When a neutral aluminum antisite on the zinc site in AlZnCa4 (P4/mmm) (24-atom cell, from the pure elements) is calculated with HSE (remark: doubtful: it includes the strain energy of another functional's geometry), the formation energy is 0.06 eV. When a neutral H interstitial in La2Pt2Au (P4/mbm) (30-atom cell, from the pure elements) is calculated with GGA-PBEsol, the formation energy is -0.34 eV. We ran r²SCAN on a neutral tellurium vacancy (site 1 of 3) in a sheet of MoWSeTe3 (36-atom cell, from the pure elements) and found that its formation energy is 2.46 eV. When a neutral iridium antisite on the aluminum site (next to 3 Ir) in Al4CuAg2Ir (P3m1) (32-atom cell, from the pure elements) is calculated with r²SCAN, the formation energy is 1.28 eV. When a neutral indium vacancy (site 2 of 3) in GaIn8Ca2 (P4/mmm) (33-atom cell, from the pure elements) is calculated with MACE-MPA-0 (machine-learned potential), the formation energy is 0.78 eV. When a neutral Sc-on-Ni antisite (site 2 of 4) in Sc3Ni8Sn (Cm) (36-atom cell, from the pure elements) is calculated with r2SCAN+rVV10, the formation energy is 1.35 eV. We ran AM05 on a neutral oxygen vacancy (site 12 of 12) in MoO3 (P1) (32-atom cell, Mo-rich) (remark: doubtful: it includes the strain energy of another functional's geometry) and found that its formation energy is -0.25 eV. When neutral hydrogen in an interstitial position in PtIr5Hf2 (Pbam) (32-atom cell, from the pure elements) is calculated with HSE (remark: doubtful: it includes the strain energy of another functional's geometry), the formation energy is -0.04 eV. We ran r2SCAN+rVV10 on a neutral nickel vacancy (site 3 of 3) in ZnNi4Y2As3 (P-4m2) (30-atom cell, from the pure elements) and found that its formation energy is 0.53 eV. We ran SCAN on neutral oxygen in an interstitial position in Al3In3As4Sb2 (Cm) (36-atom cell, from the pure elements) (remark: doubtful: it includes the strain energy of another functional's geometry) and found that its formation energy is -2.10 eV. When a neutral aluminum vacancy (site 1 of 2) in Al4Ga2P3Sb3 (P-4m2) (24-atom cell, from the pure elements) is calculated with GGA-PBEsol, the formation energy is 2.73 eV. We ran LDA on a neutral Sb vacancy in a sheet of SbTeCl (36-atom cell, from the pure elements) (remark: doubtful: it includes the strain energy of another functional's geometry) and found that its formation energy is 2.82 eV. When a neutral oxygen vacancy (site 3 of 4) in HFeO2 (P1) (32-atom cell, from the pure elements) is calculated with rVV10, the formation energy is 3.71 eV. We ran GAM on a neutral selenium antisite on the tin site (site 2 of 2) in Sn3Ta2Se10 (P-1) (30-atom cell, from the pure elements) (remark: doubtful: it includes the strain energy of another functional's geometry) and found that its formation energy is 1.63 eV. When a neutral barium vacancy (next to 8 Au and 4 Si) in Au3Ba2Si (Pmm2) (24-atom cell, from the pure elements) is calculated with PET-OMAD-S (machine-learned potential), the formation energy is 3.16 eV. When a neutral Te vacancy in BaLaTe2 (P63/mmc) (32-atom cell, from the pure elements) is calculated with HSE (remark: doubtful: it includes the strain energy of another functional's geometry), the formation energy is 4.46 eV.